At the r2SCAN+rVV10 level, FeNiPd (space group I4mm, tetragonal) (remark: doubtful: it includes the strain energy of another functional's geometry) shows a ΔH_f of -0.07 eV/atom.
According to LDA, K2BaIrO4 (space group I-4m2) (+2% biaxial strain in the (001) plane) has a largest atomic spin magnetic moment of 1.510 Bohr magnetons.
At the PBEsol level, SrAg6Si2 (space group P4/mmm) shows a lowest zone-center optical phonon frequency (negative if imaginary) of 70.37 cm⁻¹.
According to MACE-MPA-0 (machine-learned potential), As4CaLi2Zr (space group P4mm, tetragonal) has a mean atomic volume of 19.2 Å^3/atom.
At the optB88-vdW level, Co2Ta (space group Fd-3m, cubic) ([111] axis strained uniaxially by -4.5%) shows a net spin moment of 0.08 μB per atom.
According to MACE-MPA-0 (machine-learned potential), CoMn (space group Pm-3m, cubic) ([001] axis strained uniaxially by +1.5%) has a total energy per atom referenced to zero strain of 1.438 meV per atom and an axial stress under uniaxial loading (tensile positive) of 2.516 GPa.
At the r2SCAN level, Ti4CuAl (space group P4/mmm) shows a near-Fermi-level density of states (DOS, window half-width ≈ 0.2 eV) of 0.814 states/eV per atom.
At the HSE06 level, CoSc2Ta (space group Imm2, orthorhombic) (remark: without LO-TO splitting) shows a highest-frequency Γ mode without LO–TO splitting of 281 cm⁻¹.